When the K_Sr defect in orthorhombic perovskite SrHfO3 (space group Pnma) (sublattice concentration 1/8) is calculated with HSE (remark: doubtful: it includes the strain energy of another functional's geometry), the substitution energy E_sub is 5.55 eV. When the Hg_Ga defect in monoclinic ScCu9Ga2 (space group C2/m) (sublattice concentration 1/6) is calculated with PET-OMat-S (machine-learned potential), the substitution energy E_sub is 0.47 eV. We ran AM05 on the Zr_La defect (next to 4 Cu, 10 Ge and 1 Pt) in monoclinic La2PtCuGe4 (space group C2) (sublattice concentration 1/8) (remark: doubtful: it includes the strain energy of another functional's geometry) and found that its substitution energy E_sub is 2.11 eV. When the Mn_Ti defect (site 3 of 4) in trigonal WTi2C2Si (space group P3m1) (sublattice concentration 1/16) is calculated with GGA-PBEsol (remark: doubtful: the cells may differ in a second way, such as a distortion that only some of them made, so their differences needn't come from the stated change), the substitution energy E_sub is 1.74 eV. When the Zn_Ga defect in triclinic VGa2Al8 (space group P-1) (sublattice concentration 1/6) is calculated with PET-OMat-S (machine-learned potential), the substitution energy E_sub is -0.03 eV. When Ni substituting for Cu (3-fold site) in Ba3Cu4Sb4 (space group P-1) (1 in 12) is calculated with GGA-PBEsol, the substitution energy E_sub is -0.06 eV. When the N_C defect (site 1 of 2) in trigonal Mo2C (space group P-31m) (sublattice concentration 1/9) is calculated with BEEF-vdW (remark: doubtful: it includes the strain energy of another functional's geometry), the substitution energy E_sub is -0.34 eV. When the Sb_Ge defect in tetragonal FeAlGe (space group I4mm) (sublattice concentration 1/9) is calculated with PET-OMat-S (machine-learned potential), the substitution energy E_sub is 1.26 eV.